First-principles data

| Compound | Space group | Case | Theory | Remark | Result |
|---|---|---|---|---|---|
| CaPbF6 | R-3 | - | PET-MAD-S 1.6 (machine-learned potential) | - | B0 7 GPa |
| FeInCl6 | P-1, #2 | - | r2SCANh | - | calculated band gap 2.27 eV |
| PbGaO3 | P-31m, #162 | - | LAK | - | calculated band gap 0.21 eV |
| YCoP2 | I-4m2 | - | DFT-PBEsol | - | formation enthalpy -1.08 eV/atom |
| LiSi2P3 | Imm2, #44 | - | PBEsol+D3(BJ) | - | average volume per atom 18.3 Å³ per atom |
| antifluorite dimagnesium carbide | - | +2.25% equibiaxial strain in (110), other strain components zero | DFT (LDA) | - | calculated band gap 0.69 eV |
| Co4NiAu | P4/mmm | - | DFT-r2SCAN | - | electronic density of states near the Fermi level (within about 0.2 eV) 0.823 states/eV per atom; spin polarisation of the electronic states near the Fermi level -70.97 %; polycrystalline shear modulus in the Voigt-Reuss-Hill approximation 76.55 GPa; aggregate Young's modulus Y (VRH) 202.2 GPa; single-crystal elastic constant C11 334.6 GPa; single-crystal elastic constant C12 107.0 GPa |
| WMoV3 | Cmcm, #63 | - | DFT-PBEsol | - | electronic density of states near the Fermi level (within about 0.4 eV) 1.038 states/eV per atom; maximum zone-centre vibrational frequency of the computational cell 299.0 cm-1; mixing enthalpy with respect to I4/mmm V3W2 and I4/mmm V3Mo2 2.634 meV atom⁻¹ |
| Cd2CuAs2O8 | P-1, #2 | - | B3LYP | - | maximum local spin moment 0.713 Bohr magnetons |
| NbAgK2O4 | I-4, #82 | - | DFT-PBEsol | - | average volume per atom 18.9 Å³ per atom |
| InAuLaCa | F-43m, #216 | - | DFT-HSE06 | - | formation enthalpy -0.66 eV/atom |
| SnZn2SeS3 | Cm, #8 | - | SG4 | - | electron effective mass 0.20 m₀ |
| GaAl2CaSi | I4mm, #107 | constrained to the BaAl2GaSi lattice | DFT-HSE06 | - | calculated band gap 0.00 eV |
| Zn4Sr3BaO8 | Pm, #6 | - | rigid-ion Morse (force field) | - | B0 92 GPa |
| SnBi2ZnO6 | R3, #146 | - | SevenNet-0 (machine-learned potential) | without LO-TO splitting | highest phonon wavenumber at q = 0 (without LO–TO splitting) 584 cm-1 |
| Cs2SbO3F | I4mm | - | DFT-PBEsol | - | single-crystal elastic constant C33 27.14 GPa; single-crystal elastic constant C44 12.23 GPa; ν (Hill average) 0.222; longitudinal wave velocity of the polycrystalline aggregate 3.463 km/s; polycrystalline transverse sound velocity 2.071 km/s; Debye temperature from elastic wave velocities 259.2 K |
| InCo3N | Pm-3m, #221 | - | DFT-HSE06 | - | formation enthalpy 0.04 eV/atom |
| Cu2MgSiS2Se2 | Fmm2, #42 | - | DFT-PBEsol | without LO-TO splitting | highest phonon wavenumber at q = 0 (without LO–TO splitting) 462 cm-1 |
| HfFe4Si3 | P4/mmm, #123 | -1% (001) biaxial strain | DFT-HSE06 | doubtful | calculated direct gap Eg,dir 0.650 eV |
| BaHfSb2O8 | P-3m1 | - | SevenNet-0 (machine-learned potential) | - | polycrystalline shear modulus in the Voigt-Reuss-Hill approximation 18.38 GPa; aggregate Young's modulus Y (VRH) 49.09 GPa; single-crystal elastic constant C11 102.7 GPa; single-crystal elastic constant C12 67.66 GPa; single-crystal elastic constant C13 19.79 GPa; single-crystal elastic constant C33 63.21 GPa |
| InAlCu2Se4 | I-4, #82 | - | PET-OMAD-S (machine-learned potential) | - | average volume per atom 22.7 Å³ per atom |
| Zn6S3Te2Se | C2 | - | Stillinger-Weber (force field) | - | polycrystalline shear modulus in the Voigt-Reuss-Hill approximation 34.45 GPa; aggregate Young's modulus Y (VRH) 90.81 GPa; maximum zone-centre vibrational frequency of the computational cell 427.6 cm-1; mixing enthalpy with respect to P-4m2 Zn2STe and P-4m2 Zn2SSe 6.964 meV atom⁻¹; ν (Hill average) 0.318; longitudinal wave velocity of the polycrystalline aggregate 5.139 km/s |
| ZnCdMg2O4 | R-3m, #166 | under uniaxial strain of +3% in the [0001] direction, other dimensions fixed | DFT-PBEsol | - | elastic strain energy 7.781 meV atom⁻¹; longitudinal stress in uniaxial tension (+) or compression (−) 8.535 GPa |
| ordered HfTe0.5Se0.5 | Pc, #7 | - | PET-OMat-S (machine-learned potential) | - | average volume per atom 21.7 Å³ per atom |